Simulation summary

Calculations on SrGeOS2 [P212121] with r²SCAN yield a number of electrons in occupied 4s states per Ge atom of 0.9, a Ge 4s-band center vs. VBM (occupied states) of -8.84 eV, a number of electrons in occupied 4p states per Ge atom of 1.6, a Ge 4p-band center vs. VBM (occupied states) of -5.31 eV, a number of electrons in occupied 2p states per O atom of 5.0 and an O 2p-band center vs. VBM (occupied states) of -3.53 eV.
With r2SCAN+U shifted to the HSE06 gap, we obtain for Ni2V3W(PO4)6 [P1] a n (λ = 589 nm, E at 31° to c) of 1.91, a n (λ = 589 nm, E at 15° to a) of 1.94 and a n (λ = 589 nm, E at 50° to b) of 2.00.